NbCu (P4/nmm) | SCAN | V/N: 15 A^3/atom
SnIn2CdAs3P (Cc) | PET-OMAD-S (machine-learned potential) | polycrystalline transverse sound velocity: 2.143 km/s | Debye temperature (elastic): 236.5 K